Relaxed structures from a DFT study of interstitial H near the interface of amorphous Al2O3 on SnO(001)

They can include metastable forms and reference structures, such as a clean host or a free molecule. Learned potentials proposed many of the starting structures, and made any amorphous part.

A periodic cell (Al50HO123Sn48, net moment 1 μB), relaxed in r2SCAN+rVV10:
222
Lattice="10.7281 0 0 0 10.7281 0 0 0 28.4067" pbc="T T T"
Sn 7.119 1.933 1.698
Sn 1.787 1.992 1.738
Sn 4.55 4.575 1.697
Sn 9.969 4.712 1.669
Sn 7.157 7.345 1.674
Sn 9.723 10.097 1.682
Sn 1.834 7.4 1.861
Sn 4.318 9.947 1.892
O 8.578 3.349 2.73
O 5.923 5.911 2.838
O 3.237 5.974 2.825
O 8.605 6.036 2.809
O 0.36 8.776 2.829
O 5.691 0.545 2.861
O 0.337 0.716 2.856
O 3.215 3.29 2.935
O 0.522 3.399 2.942
O 0.57 6.089 2.944
O 5.726 8.586 2.882
O 8.415 8.722 2.884
O 2.999 0.617 2.999
O 8.361 0.687 2.982
O 5.892 3.227 2.954
O 3.038 8.632 3.172
Sn 9.803 2.045 4.009
Sn 7.27 4.631 3.966
Sn 9.819 7.392 4.003
Sn 7.08 10.003 4.045
Sn 4.474 1.941 4.079
Sn 1.882 4.662 4.054
Sn 4.527 7.225 4.074
Sn 1.626 10.07 4.104
Sn 1.809 1.907 6.542
Sn 7.168 1.884 6.534
Sn 4.578 4.533 6.54
Sn 9.943 4.613 6.527
Sn 1.82 7.27 6.539
Sn 7.184 7.253 6.534
Sn 4.406 9.897 6.543
Sn 9.766 9.973 6.537
O 5.755 0.504 7.634
O 8.592 3.255 7.623
O 3.23 5.887 7.634
O 0.394 8.634 7.64
O 3.071 0.524 7.713
O 0.395 0.589 7.654
O 3.227 3.203 7.689
O 0.539 3.274 7.722
O 5.921 5.87 7.705
O 8.597 5.941 7.668
O 0.556 5.956 7.739
O 5.764 8.553 7.668
O 8.449 8.617 7.728
O 8.431 0.577 7.756
O 5.908 3.187 7.759
O 3.086 8.568 7.776
Sn 4.495 1.844 8.838
Sn 9.854 1.92 8.822
Sn 1.898 4.579 8.831
Sn 7.268 4.559 8.825
Sn 4.503 7.208 8.834
Sn 9.867 7.282 8.828
Sn 1.725 9.939 8.832
Sn 7.088 9.926 8.836
Sn 1.845 1.778 11.302
Sn 4.663 4.457 11.33
Sn 9.982 4.455 11.279
Sn 1.925 7.184 11.322
Sn 7.127 7.17 11.308
Sn 9.78 9.945 11.291
Sn 7.179 1.806 11.372
Sn 4.4 9.822 11.409
O 0.368 0.527 12.398
O 5.727 0.484 12.411
O 3.309 3.084 12.397
O 8.655 3.155 12.442
O 3.291 5.792 12.402
O 8.633 5.848 12.366
O 0.382 8.556 12.374
O 0.608 3.172 12.479
O 5.967 5.809 12.532
O 0.607 5.867 12.465
O 8.453 8.497 12.476
O 3.046 0.422 12.553
O 8.409 0.444 12.607
O 5.971 3.141 12.607
O 5.8 8.507 12.563
O 3.085 8.459 12.672
Sn 9.88 7.191 13.367
Sn 1.992 4.438 13.558
Sn 7.142 9.829 13.648
Sn 4.511 1.782 13.687
Sn 9.918 1.861 13.678
Sn 7.322 4.491 13.67
Sn 4.51 7.106 13.747
Sn 1.695 9.877 13.694
H 8.237 9.13 14.999
O 10.466 4.581 15.619
Al 10.387 6.551 15.886
O 1.497 6.274 16.06
O 3.079 8.813 16.413
Al 1.352 4.549 16.539
O 0.096 8.215 16.668
O 8.925 6.084 16.917
O 2.578 3.508 17.048
Al 1.872 7.733 16.956
Al 9.507 4.406 17.097
O 8.858 0.075 17.312
O 0.541 1.639 17.307
O 8.61 2.992 17.573
Al 9.844 9.315 17.621
Al 3.848 9.808 17.582
O 5.789 4.059 17.668
Al 2.166 2.024 17.817
O 3.37 0.725 17.892
Al 9.675 1.546 17.881
O 8.29 8.563 17.98
O 5.632 9.425 17.976
O 0.259 4.723 18.055
Al 7.312 10.236 18.188
Al 6.939 2.995 18.375
Al 8.338 6.868 18.385
O 4.342 6.708 18.489
O 6.679 1.254 18.701
O 1.704 7.119 18.653
O 6.735 6.654 18.918
Al 5.715 5.16 19.021
Al 5.511 7.922 18.977
O 3.026 9.335 19.099
O 10.682 9.454 19.202
Al 0.47 5.93 19.37
O 9.56 1.268 19.602
O 9.429 6.201 19.593
O 2.172 1.959 19.681
Al 3.207 6.178 19.694
Al 2.986 0.294 19.822
O 7.061 4.096 19.806
Al 1.547 8.597 19.927
O 7.651 10.141 19.975
O 1.863 5.03 20.194
O 4.543 5.166 20.436
Al 9.509 10.101 20.447
Al 6.399 0.801 20.472
O 4.533 0.601 20.657
O 5.652 8.416 20.707
Al 2.066 3.324 20.812
O 0.513 7.298 20.781
O 2.963 7.373 21.037
Al 9.952 2.052 21.079
O 1.857 10.017 21.088
O 8.909 8.491 21.31
O 6.213 2.317 21.43
Al 9.383 6.704 21.368
Al 7.196 9.024 21.54
O 0.544 3.076 21.608
Al 7.216 3.907 21.577
O 10.025 0.424 21.833
O 3.531 3.186 21.808
O 8.817 3.172 21.838
O 7.831 5.825 21.902
Al 4.424 7.94 21.914
Al 4.591 1.81 21.974
Al 1.451 6.451 22.082
O 6.822 10.699 22.113
Al 4.309 4.861 22.229
O 10.546 5.608 22.358
O 4.953 6.512 22.74
Al 2.06 9.503 22.749
Al 10.076 3.926 22.939
O 2.594 5.305 22.903
O 5.983 4.341 23.018
O 3.821 9.232 22.968
O 6.877 8.254 23.105
Al 6.696 6.359 23.153
O 1.454 7.869 23.236
Al 10.466 0.592 23.544
Al 7.355 0.621 23.625
O 4.353 1.091 23.564
O 10.455 2.31 23.941
O 1.328 10.634 23.852
O 7.258 2.28 24.133
O 8.918 10.69 24.136
O 9.08 4.417 24.355
Al 4.633 9.989 24.363
Al 2.619 4.837 24.634
Al 5.83 3.366 24.683
O 3.962 3.686 24.654
O 6.381 10.409 24.834
O 7.113 6.637 24.86
Al 1.41 7.461 24.944
Al 6.901 8.45 24.912
Al 3.699 1.844 25.103
O 1.036 4.31 25.204
O 5.102 8.414 25.262
Al 8.355 2.995 25.436
O 2.852 6.449 25.414
O 10.636 6.734 25.475
Al 0.452 2.552 25.587
O 3.566 10.62 25.642
O 2.062 1.847 25.712
Al 10.053 5.038 25.714
Al 1.649 0.013 25.825
O 1.388 8.925 25.826
O 5.26 2.046 25.896
O 6.948 4.033 25.913
Al 9.063 10.608 25.925
O 10.659 0.6 25.995
O 8.44 8.87 26.043
Al 4.285 7.212 26.302
Al 6.286 0.753 26.435
O 7.989 1.195 26.43
Al 7.031 5.716 26.363
O 9.819 3.333 26.464
Al 9.561 7.559 26.691
O 8.737 5.982 26.877
O 5.508 6.226 27.003
O 3.39 8.244 27.438
Al 3.853 9.998 27.398
Al 1.571 8.69 27.614
O 5.494 10.514 27.599
O 2.103 10.41 27.71
O 10.652 8.149 27.91

A periodic cell (Al50HO123Sn48, net moment 1 μB), relaxed in r2SCAN+rVV10:
222
Lattice="10.7281 0 0 0 10.7281 0 0 0 28.4067" pbc="T T T"
Sn 10.051 4.8 1.738
Sn 7.238 7.436 1.741
Sn 7.234 2.031 1.754
Sn 1.897 2.082 1.812
Sn 4.631 4.701 1.761
Sn 9.843 10.17 1.763
Sn 1.893 7.507 1.93
Sn 4.412 10.057 1.908
O 8.678 3.431 2.823
O 5.807 0.656 2.908
O 0.461 0.799 2.934
O 5.992 6.024 2.927
O 3.304 6.095 2.901
O 8.675 6.116 2.877
O 5.818 8.703 2.945
O 8.486 0.765 3.031
O 5.995 3.338 2.993
O 3.313 3.407 3.003
O 0.625 3.48 3.005
O 0.633 6.169 3.017
O 8.503 8.796 2.952
O 0.447 8.86 2.958
O 3.123 0.734 3.079
O 3.121 8.743 3.218
Sn 7.349 4.727 4.037
Sn 4.588 2.053 4.133
Sn 9.913 2.126 4.08
Sn 1.968 4.764 4.122
Sn 4.606 7.355 4.139
Sn 9.893 7.468 4.088
Sn 7.176 10.1 4.098
Sn 1.753 10.172 4.188
Sn 1.938 2.041 6.633
Sn 7.291 2.011 6.622
Sn 4.684 4.706 6.625
Sn 10.05 4.716 6.609
Sn 1.958 7.415 6.632
Sn 7.315 7.389 6.621
Sn 4.561 10.073 6.643
Sn 9.923 10.075 6.631
O 0.54 0.701 7.74
O 8.698 3.356 7.717
O 8.713 6.045 7.739
O 3.353 6.065 7.743
O 5.925 8.724 7.741
O 3.222 0.698 7.806
O 5.899 0.672 7.764
O 8.579 0.677 7.805
O 0.646 3.384 7.801
O 3.331 3.378 7.757
O 6.015 3.355 7.8
O 6.036 6.034 7.788
O 0.674 6.062 7.779
O 0.553 8.747 7.751
O 3.244 8.742 7.836
O 8.607 8.719 7.811
Sn 4.621 2.03 8.941
Sn 9.981 2.028 8.915
Sn 2.006 4.723 8.921
Sn 7.377 4.696 8.912
Sn 4.647 7.384 8.935
Sn 10.003 7.385 8.923
Sn 1.882 10.086 8.943
Sn 7.251 10.06 8.941
Sn 10.138 4.573 11.333
Sn 1.991 1.939 11.441
Sn 4.801 4.714 11.397
Sn 7.324 7.38 11.424
Sn 9.976 10.043 11.428
Sn 7.291 1.931 11.455
Sn 2.128 7.431 11.458
Sn 4.578 10.083 11.623
O 8.76 3.258 12.439
O 3.405 3.37 12.384
O 8.839 5.944 12.416
O 0.805 5.991 12.443
O 0.519 0.664 12.488
O 3.494 6.08 12.527
O 0.619 8.675 12.535
O 8.571 0.561 12.575
O 0.715 3.311 12.577
O 6.089 3.364 12.574
O 6.175 6.008 12.582
O 8.685 8.599 12.628
O 5.986 8.722 12.613
O 5.915 0.683 12.723
O 3.22 0.707 12.758
O 3.297 8.733 12.841
Sn 10.098 7.261 13.479
Sn 2.136 4.648 13.631
Sn 10.026 1.979 13.723
Sn 7.476 4.642 13.684
Sn 4.633 2.099 13.85
Sn 7.306 10.017 13.825
Sn 4.711 7.349 13.901
Sn 1.9 10.041 13.949
H 4.994 0.055 15.556
O 10.668 4.704 15.601
Al 10.626 6.69 16.034
O 3.281 8.795 16.183
O 1.697 6.383 16.334
O 0.066 8.343 16.608
Al 1.447 4.642 16.663
Al 4.211 10.121 16.828
Al 9.549 4.398 16.948
O 9 6.09 16.871
O 2.595 3.486 17.104
O 8.806 0.03 17.229
O 0.522 1.571 17.157
O 8.599 2.973 17.361
Al 2.451 7.796 17.363
O 5.79 3.95 17.583
Al 9.762 9.273 17.582
Al 9.653 1.516 17.741
Al 2.13 1.945 17.722
O 3.351 0.639 17.755
O 8.185 8.505 17.912
O 5.603 9.415 17.874
O 0.196 4.591 18.073
Al 7.268 10.182 18.085
Al 6.98 2.89 18.24
Al 8.206 6.8 18.283
O 3.925 6.969 18.31
O 6.625 1.182 18.582
O 6.511 6.56 18.668
O 1.486 6.97 18.749
O 2.5 9.199 18.74
Al 5.344 7.905 18.796
Al 5.749 4.957 18.987
O 10.445 9.367 19.23
O 9.427 1.347 19.45
Al 0.296 5.793 19.388
Al 2.885 0.073 19.533
O 2.072 1.793 19.564
Al 3.024 6.125 19.615
O 9.249 6.123 19.554
O 7.052 3.963 19.742
Al 1.256 8.516 19.858
O 7.532 10.066 19.903
O 1.74 4.915 20.205
O 4.449 5.146 20.226
Al 6.274 0.699 20.332
O 4.414 0.437 20.479
Al 9.302 9.923 20.454
O 5.501 8.293 20.572
Al 1.944 3.165 20.69
O 0.313 7.211 20.823
Al 9.837 1.966 20.963
O 2.834 7.23 21.02
O 1.792 9.857 20.998
O 6.075 2.196 21.309
Al 9.252 6.593 21.34
O 8.709 8.371 21.299
O 0.452 2.924 21.549
Al 7.118 3.756 21.529
Al 6.999 8.911 21.464
O 3.45 3.084 21.639
O 9.876 0.33 21.715
Al 4.444 1.647 21.818
O 8.713 3.04 21.803
O 7.707 5.698 21.847
Al 4.306 7.81 21.823
Al 1.345 6.317 22.029
O 6.66 10.587 22.03
Al 4.183 4.746 22.088
O 10.431 5.458 22.309
O 4.84 6.368 22.62
Al 1.958 9.355 22.657
O 2.499 5.169 22.847
Al 9.981 3.786 22.884
O 5.856 4.206 22.919
O 3.722 9.095 22.892
O 6.676 8.137 23.028
Al 6.561 6.231 23.078
O 1.362 7.731 23.204
Al 10.355 0.478 23.42
O 4.22 0.97 23.439
Al 7.242 0.504 23.527
O 1.194 10.486 23.76
O 10.347 2.179 23.882
O 7.151 2.161 24.046
O 8.813 10.575 24.039
O 8.978 4.291 24.3
Al 4.531 9.864 24.262
Al 5.714 3.237 24.585
O 3.851 3.552 24.581
Al 2.521 4.713 24.57
O 6.276 10.285 24.746
O 7 6.518 24.78
Al 6.781 8.327 24.839
Al 1.319 7.337 24.904
Al 3.585 1.72 24.989
O 0.935 4.183 25.149
O 4.99 8.304 25.222
Al 8.244 2.878 25.36
O 2.759 6.319 25.377
O 10.545 6.609 25.442
Al 0.341 2.422 25.525
O 3.454 10.493 25.533
O 1.952 1.713 25.616
Al 9.956 4.913 25.655
Al 1.534 10.618 25.728
O 5.148 1.906 25.787
O 6.825 3.913 25.825
O 1.29 8.806 25.784
Al 8.959 10.489 25.829
O 10.552 0.473 25.95
O 8.344 8.749 25.97
Al 6.178 0.625 26.337
O 7.879 1.07 26.348
Al 6.928 5.596 26.286
Al 4.185 7.093 26.262
O 9.708 3.208 26.405
Al 9.469 7.442 26.648
O 8.627 5.868 26.819
O 5.425 6.124 26.957
Al 3.753 9.887 27.27
O 3.295 8.136 27.405
O 5.38 10.409 27.52
Al 1.47 8.605 27.573
O 2.031 10.316 27.646
O 10.566 8.025 27.878

A periodic cell (Al50HO123Sn48, net moment 1 μB), relaxed in r2SCAN+rVV10:
222
Lattice="10.7281 0 0 0 10.7281 0 0 0 28.4067" pbc="T T T"
Sn 7.073 2.001 1.704
Sn 1.74 2.068 1.745
Sn 4.508 4.671 1.709
Sn 9.928 4.761 1.678
Sn 7.118 7.406 1.684
Sn 9.678 10.142 1.692
Sn 1.796 7.479 1.879
Sn 4.271 10.039 1.9
O 8.534 3.393 2.741
O 0.289 0.772 2.846
O 3.2 6.072 2.846
O 8.569 6.08 2.814
O 5.641 0.631 2.876
O 5.848 3.311 2.95
O 3.169 3.384 2.931
O 5.885 5.996 2.865
O 0.534 6.146 2.936
O 5.683 8.672 2.871
O 0.318 8.83 2.851
O 8.372 8.765 2.904
O 2.952 0.71 3.007
O 8.315 0.729 2.969
O 0.478 3.454 2.963
O 2.998 8.732 3.175
Sn 9.755 2.093 4.017
Sn 7.229 4.695 3.98
Sn 9.776 7.44 4.017
Sn 4.426 2.034 4.086
Sn 1.838 4.737 4.067
Sn 4.49 7.321 4.089
Sn 7.032 10.067 4.052
Sn 1.579 10.151 4.115
Sn 7.152 1.929 6.517
Sn 1.794 1.975 6.528
Sn 4.571 4.617 6.531
Sn 9.939 4.639 6.518
Sn 1.801 7.329 6.531
Sn 7.165 7.298 6.526
Sn 4.376 9.98 6.529
Sn 9.731 9.997 6.522
O 0.364 0.629 7.618
O 5.723 0.579 7.635
O 8.587 3.276 7.621
O 3.224 5.977 7.638
O 5.732 8.627 7.642
O 0.362 8.675 7.648
O 3.038 0.611 7.725
O 8.402 0.599 7.745
O 0.533 3.307 7.745
O 3.221 3.292 7.666
O 5.906 3.262 7.736
O 5.91 5.944 7.73
O 0.546 5.993 7.724
O 8.585 5.96 7.652
O 8.415 8.639 7.741
O 3.052 8.658 7.77
Sn 4.478 1.932 8.831
Sn 9.835 1.944 8.81
Sn 1.892 4.643 8.834
Sn 7.261 4.603 8.815
Sn 4.485 7.295 8.828
Sn 9.842 7.308 8.826
Sn 1.687 10.01 8.811
Sn 7.048 9.977 8.831
Sn 9.941 9.958 11.125
Sn 1.927 1.827 11.225
Sn 7.268 1.863 11.243
Sn 10.061 4.418 11.197
Sn 4.707 4.495 11.241
Sn 7.212 7.075 11.227
Sn 1.935 7.18 11.222
Sn 4.349 9.867 11.28
O 0.452 0.519 12.288
O 3.342 5.848 12.333
O 8.718 5.774 12.305
O 0.342 8.543 12.343
O 5.81 0.476 12.42
O 3.369 3.149 12.354
O 8.716 3.098 12.378
O 0.671 5.855 12.426
O 5.731 8.555 12.416
O 8.488 0.379 12.469
O 3.122 0.495 12.529
O 0.67 3.162 12.466
O 6.028 3.152 12.502
O 6.027 5.832 12.513
O 8.358 8.346 12.626
O 3.056 8.518 12.554
Sn 9.933 7.125 13.343
Sn 7.109 9.833 13.25
Sn 2.049 4.474 13.52
Sn 4.559 1.848 13.634
Sn 10.001 1.839 13.605
Sn 7.373 4.464 13.61
Sn 4.521 7.145 13.65
Sn 1.727 9.898 13.625
H 7.021 9.884 14.961
O 10.498 4.541 15.612
Al 10.413 6.511 15.877
O 1.517 6.245 16.061
O 3.089 8.792 16.407
Al 1.377 4.52 16.538
O 0.106 8.19 16.65
O 8.947 6.045 16.904
Al 1.886 7.71 16.949
O 2.597 3.465 17.023
Al 9.534 4.368 17.088
O 8.88 0.036 17.297
O 0.558 1.602 17.303
O 8.63 2.957 17.564
Al 9.871 9.282 17.631
Al 3.865 9.778 17.579
O 5.808 4.028 17.664
Al 2.184 1.989 17.808
O 3.392 0.695 17.883
Al 9.692 1.51 17.878
O 0.281 4.693 18.049
O 8.309 8.526 17.951
O 5.652 9.394 17.966
Al 7.331 10.204 18.184
Al 6.961 2.965 18.371
Al 8.356 6.833 18.372
O 4.357 6.681 18.482
O 1.716 7.097 18.646
O 6.702 1.222 18.695
O 6.753 6.625 18.906
Al 5.736 5.129 19.017
Al 5.527 7.893 18.971
O 3.049 9.306 19.096
O 10.701 9.421 19.206
Al 0.49 5.902 19.366
O 9.575 1.234 19.599
O 9.449 6.176 19.584
O 2.192 1.93 19.671
Al 3.229 6.149 19.692
Al 3.005 0.265 19.82
O 7.084 4.067 19.799
Al 1.575 8.563 19.93
O 7.673 10.103 19.965
O 1.887 4.999 20.177
O 4.566 5.14 20.431
Al 6.418 0.772 20.467
Al 9.53 10.07 20.453
O 4.553 0.573 20.651
O 5.669 8.388 20.7
Al 2.083 3.296 20.802
O 0.532 7.266 20.778
O 2.98 7.35 21.029
Al 9.969 2.021 21.075
O 1.877 9.989 21.084
O 8.928 8.461 21.309
O 6.229 2.29 21.42
Al 9.398 6.673 21.363
Al 7.213 8.995 21.536
O 0.56 3.052 21.592
Al 7.232 3.879 21.573
O 10.047 0.396 21.832
O 8.833 3.142 21.831
O 3.548 3.16 21.797
O 7.845 5.799 21.893
Al 4.442 7.916 21.911
Al 4.608 1.784 21.968
Al 1.463 6.426 22.088
O 6.846 10.673 22.102
Al 4.324 4.834 22.227
O 10.561 5.58 22.353
O 4.966 6.485 22.733
Al 2.077 9.48 22.747
Al 10.09 3.898 22.935
O 2.609 5.28 22.898
O 5.999 4.315 23.01
O 3.838 9.209 22.963
Al 6.71 6.331 23.148
O 6.887 8.227 23.098
O 1.47 7.845 23.235
Al 7.367 0.598 23.62
Al 10.484 0.568 23.55
O 4.369 1.068 23.557
O 1.348 10.611 23.847
O 10.478 2.29 23.927
O 7.271 2.257 24.126
O 8.93 10.667 24.128
O 9.091 4.391 24.347
Al 4.645 9.964 24.364
O 3.977 3.664 24.645
Al 2.634 4.816 24.633
Al 5.843 3.341 24.679
O 6.393 10.385 24.825
O 7.124 6.611 24.853
Al 1.423 7.44 24.947
Al 6.91 8.424 24.907
Al 3.713 1.818 25.098
O 1.049 4.291 25.197
O 5.112 8.389 25.256
Al 8.365 2.97 25.434
O 2.865 6.428 25.414
O 10.645 6.713 25.467
Al 0.467 2.534 25.578
O 3.581 10.602 25.64
O 2.075 1.827 25.704
Al 10.062 5.018 25.707
O 1.406 8.904 25.825
Al 1.664 10.72 25.823
O 5.274 2.023 25.89
O 6.959 4.01 25.907
Al 9.073 10.583 25.918
O 10.67 0.579 25.971
O 8.446 8.846 26.03
Al 4.295 7.197 26.308
Al 6.298 0.728 26.432
O 8.002 1.173 26.423
Al 7.04 5.694 26.358
O 9.832 3.31 26.455
Al 9.567 7.538 26.682
O 8.747 5.959 26.867
O 5.52 6.207 26.997
O 3.402 8.232 27.445
Al 3.862 9.988 27.41
Al 1.575 8.679 27.622
O 5.511 10.483 27.591
O 2.107 10.402 27.698
O 10.651 8.142 27.895

A periodic cell (Al50HO123Sn48, charge -1), relaxed in r2SCAN+rVV10:
222
Lattice="10.7281 0 0 0 10.7281 0 0 0 28.4067" pbc="T T T"
Sn 7.147 1.843 1.719
Sn 1.81 1.94 1.744
Sn 4.585 4.498 1.713
Sn 9.992 4.642 1.685
Sn 7.194 7.251 1.692
Sn 9.747 10.035 1.693
Sn 1.869 7.341 1.844
Sn 4.359 9.872 1.882
O 8.604 3.265 2.736
O 3.274 5.912 2.821
O 8.641 5.951 2.846
O 0.397 8.723 2.825
O 5.722 0.453 2.889
O 0.365 0.665 2.862
O 3.24 3.231 2.95
O 5.96 5.817 2.86
O 0.606 6.036 2.941
O 5.763 8.494 2.879
O 8.453 8.637 2.888
O 3.028 0.556 2.983
O 8.387 0.604 3.016
O 5.915 3.135 2.969
O 0.544 3.348 2.96
O 3.075 8.57 3.167
Sn 9.831 1.975 4.028
Sn 7.299 4.538 3.99
Sn 9.864 7.326 4.013
Sn 4.493 1.861 4.091
Sn 1.913 4.611 4.063
Sn 4.555 7.155 4.08
Sn 7.111 9.909 4.064
Sn 1.664 10.009 4.101
Sn 9.973 4.532 6.545
Sn 7.183 1.773 6.562
Sn 1.828 1.852 6.565
Sn 4.61 4.453 6.564
Sn 7.232 7.142 6.554
Sn 1.872 7.218 6.556
Sn 4.444 9.823 6.567
Sn 9.803 9.896 6.559
O 8.61 3.147 7.606
O 3.278 5.835 7.644
O 5.777 0.398 7.693
O 0.414 0.535 7.672
O 3.092 0.47 7.712
O 3.242 3.151 7.706
O 5.968 5.763 7.731
O 8.643 5.833 7.707
O 0.602 5.899 7.731
O 5.816 8.448 7.655
O 8.503 8.509 7.725
O 0.447 8.579 7.656
O 8.45 0.469 7.782
O 5.923 3.081 7.769
O 0.556 3.219 7.753
O 3.14 8.515 7.8
Sn 9.868 1.842 8.845
Sn 9.918 7.203 8.848
Sn 4.509 1.768 8.873
Sn 7.302 4.446 8.851
Sn 1.929 4.528 8.852
Sn 4.554 7.133 8.855
Sn 7.128 9.808 8.865
Sn 1.764 9.885 8.858
Sn 1.865 1.745 11.337
Sn 9.994 4.357 11.294
Sn 7.175 7.036 11.323
Sn 1.997 7.163 11.329
Sn 9.801 9.875 11.306
Sn 4.702 4.361 11.38
Sn 7.172 1.644 11.468
Sn 4.464 9.756 11.477
O 0.392 0.485 12.398
O 8.641 3.027 12.415
O 3.304 3.063 12.432
O 8.705 5.707 12.426
O 0.677 5.831 12.43
O 3.36 5.772 12.408
O 8.542 8.362 12.418
O 0.458 8.515 12.36
O 0.606 3.137 12.52
O 5.818 8.329 12.469
O 8.453 0.33 12.637
O 3.072 0.409 12.573
O 6.043 5.654 12.576
O 5.768 0.289 12.684
O 5.96 2.985 12.674
O 3.138 8.448 12.701
Sn 9.955 7.114 13.341
Sn 2.007 4.42 13.58
Sn 9.919 1.765 13.696
Sn 7.365 4.357 13.716
Sn 1.725 9.84 13.711
Sn 4.488 1.719 13.792
Sn 4.579 7.039 13.754
Sn 7.176 9.662 13.773
O 10.515 4.638 15.607
Al 10.425 6.6 15.885
O 1.534 6.331 16.051
H 6.675 0.121 16.301
O 3.069 8.89 16.371
Al 1.38 4.613 16.573
O 0.109 8.263 16.651
O 8.927 6.133 16.858
Al 1.887 7.799 16.949
O 2.676 3.689 17.149
Al 9.525 4.467 17.065
O 9.028 0.168 17.257
O 0.577 1.953 17.263
O 8.616 3.074 17.544
O 5.822 4.202 17.598
Al 9.825 9.369 17.586
Al 3.819 9.891 17.559
Al 9.727 1.652 17.835
Al 2.212 2.174 17.83
O 8.248 8.635 17.79
Al 7.184 10.435 17.821
O 3.34 0.817 17.871
O 0.255 4.819 18.045
O 5.509 9.488 18.053
Al 6.938 3.106 18.317
Al 8.311 6.97 18.293
O 4.337 6.769 18.487
O 1.698 7.177 18.644
O 6.663 1.401 18.672
O 6.735 6.747 18.903
Al 5.696 5.262 18.98
Al 5.502 8.001 18.976
O 2.897 9.433 19.036
O 10.634 9.502 19.181
Al 0.443 6.02 19.351
O 9.403 6.316 19.53
O 9.59 1.358 19.553
O 2.16 2.045 19.684
Al 3.181 6.247 19.674
Al 2.95 0.366 19.792
O 7.028 4.186 19.772
O 7.603 10.206 19.844
Al 1.472 8.693 19.895
O 1.825 5.113 20.215
Al 9.415 10.203 20.347
Al 6.396 0.851 20.371
O 4.518 5.224 20.414
O 4.511 0.649 20.613
O 5.616 8.455 20.714
Al 2.051 3.401 20.82
O 0.483 7.377 20.76
Al 9.937 2.126 21.039
O 2.942 7.427 21.031
O 1.827 10.091 21.079
Al 9.351 6.792 21.312
O 8.87 8.57 21.255
O 6.207 2.363 21.385
Al 7.188 3.959 21.526
Al 7.165 9.092 21.47
O 0.532 3.128 21.62
O 9.962 0.493 21.781
O 3.525 3.237 21.799
O 8.801 3.248 21.795
Al 4.593 1.855 21.922
O 7.815 5.896 21.867
Al 4.397 7.982 21.908
Al 1.436 6.501 22.034
O 6.824 0.033 22.052
Al 4.299 4.914 22.202
O 10.519 5.675 22.313
O 4.936 6.561 22.744
Al 2.033 9.553 22.722
Al 10.052 3.999 22.897
O 2.574 5.355 22.878
O 5.972 4.386 22.983
O 3.792 9.28 22.957
Al 6.691 6.438 23.114
O 6.867 8.327 23.069
O 1.432 7.918 23.207
Al 10.436 0.648 23.471
O 4.348 1.142 23.525
Al 7.354 0.67 23.567
O 1.287 10.685 23.826
O 10.406 2.354 23.93
O 8.913 0.011 24.112
O 7.256 2.325 24.097
O 9.074 4.482 24.326
Al 4.628 10.051 24.321
Al 5.827 3.417 24.635
O 3.952 3.741 24.628
Al 2.606 4.887 24.602
O 7.114 6.703 24.826
O 6.378 10.467 24.793
Al 1.402 7.511 24.908
Al 6.901 8.515 24.871
Al 3.69 1.902 25.058
O 1.028 4.355 25.183
O 5.101 8.479 25.242
Al 8.355 3.048 25.385
O 2.844 6.501 25.383
O 10.634 6.783 25.454
Al 0.434 2.595 25.561
O 3.551 10.67 25.601
O 2.051 1.896 25.668
Al 10.049 5.089 25.686
Al 1.632 0.067 25.784
O 1.378 8.977 25.793
O 5.251 2.099 25.854
O 6.944 4.086 25.868
Al 9.06 10.669 25.898
O 10.654 0.656 26.018
O 8.444 8.927 26.026
Al 7.028 5.769 26.319
Al 4.284 7.259 26.259
Al 6.279 0.808 26.391
O 7.98 1.248 26.405
O 9.805 3.389 26.437
Al 9.562 7.61 26.667
O 8.731 6.037 26.851
O 5.503 6.273 26.965
Al 3.852 10.041 27.339
O 3.385 8.287 27.401
Al 1.574 8.737 27.571
O 5.477 10.58 27.565
O 2.112 10.451 27.688
O 10.67 8.175 27.893
